Computed values

## VCrP2Se8 (C2), sheet, 1 layer
r2SCAN+rVV10 results
VBM depth below vacuum: 5.47 eV